DFT results

Calculations on La2Pd2Pb (P4/mbm, no. 127) with DFT-r2SCAN yield a bulk modulus B0 of 76 GPa.
Calculations on Ca2Au6Sn (P-3m1, no. 164) with DFT-r2SCAN yield a volume-normalized absorption cross section of a small nanosphere in water (400–700 nm) of 23 μm²/μm³ and a volume-normalized absorption cross section of a small nanosphere in water (700–1350 nm) of 3.5 μm²/μm³.
Calculations on C36 HfZn2 (P63/mmc) with DFT-r2SCAN yield a mean net atomic charge of Hf from Bader analysis of 1.07 e and a mean net atomic charge of Zn from Bader analysis of -0.54 e.
Calculations on Fe2WSi (P4/mmm, no. 123) with r²SCAN+SOC yield an orbital magnetic moment of iron with spins along c of 0.092 μB and an orbital moment of Fe for a-axis magnetisation of 0.077 μB.